* hydroxylated monoclinic ZrO2(001) with 7.5 bridging OH/nm², reaction O-H* + Zr(NEtMe)4 → O-Zr(NEtMe)3* + HNEtMe (first ligand exchange), surface supercell of 1.07 nm²: rev-vdW-DF2//r2SCAN+rVV10 (remark: r2SCAN+rVV10 missed its lab check on barriers) ΔE‡_overall, largest rise from any state to a subsequent one, desorption step included 0.85 eV
* near-surface O out-diffusion in Ir(111), O coverage 1.7 nm⁻², lowest-energy subsurface site (depth ≤ 2.15 Å) → lowest-energy adsorption site: rev-vdW-DF2 overall barrier height excluding zero-point energy 0.08 eV, shift in activation energy due to zero-point vibrations -0.02 eV, preexponential factor A at 300 °C 7.1e+12 s⁻¹
* outward diffusion of F at the Al-terminated γ-TiAl(110) surface, indices of the four-atom cell, 1.5 F atoms/nm², from its most stable site 2.15 to 5 Å deep to that up to 2.15 Å deep: r2SCAN+rVV10 on rescaled rev-vdW-DF2 geometries (remark: not checked against measurements; the slab may have a lower magnetic state) overall barrier height excluding zero-point energy 0.40 eV
* outward diffusion of H at the Ru/Si-terminated CsCl-type RuSi(110) surface, 1.4 × 10¹⁴ H atoms/cm², migration from the most favorable site 2.15–4.3 Å deep to the most favorable one no deeper than 2.15 Å: rev-vdW-DF2 (remark: not checked against measurements) overall barrier height excluding zero-point energy 0.18 eV, shift in activation energy due to zero-point vibrations -0.06 eV, preexponential factor A at 300 °C 1e+13 s⁻¹
* W(110) with a terrace F density of 3.5 per nm², etch step *WF4 + *F → WF5(g) (the W is an adatom, and takes F from the terrace), cell area 1.13 nm²: rev-vdW-DF2//r2SCAN+rVV10 (remark: not checked against measurements; the open-shell product is less sure; the reference surface isn't in its lowest form; the surface rearranged as it relaxed) max_(i<j) (Ej − Ei) along the reaction path, including desorption 4.53 eV
* Si(100)-(2×1), with one F on each dimer atom, etch step (*Si)2(*SiF)Si• + ClF3(g) → (*Si)2(*SiF)SiF + ClF2(g) (the dangling bond taking F from ClF3), 1.18 nm² cell: r2SCAN+rVV10 (remark: this method missed its lab check on barriers; a structure isn't fully relaxed; no saddle was found; other bonds change too; semilocal DFT tends to lower or remove radicals' barriers) max_(i<j) (Ej − Ei) along the reaction path, including desorption 2.15 eV
* β-Si3N4 (0001) surface with NH2 and NH densities of 6.0 and 6.0 nm⁻², respectively, reaction N-H* + Ta(NtBu)(NEt2)3 → N-Ta(NtBu)(NEt2)2* + HNEt2 (first ligand exchange), surface supercell of 1.50 nm²: RPBE//r2SCAN+rVV10 (remark: r2SCAN+rVV10 missed its lab check on barriers; includes a rearrangement after desorption) ΔE‡_overall, largest rise from any state to a subsequent one, desorption step included 3.39 eV
* inward migration of atomic carbon at the (10-10) surface of ruthenium, C areal density 1.4 nm⁻², from the energetically preferred site in the top 2.15 Å to that 2.15–4.3 Å below the surface: RPBE on rescaled rev-vdW-DF2 geometries overall barrier height excluding zero-point energy 2.01 eV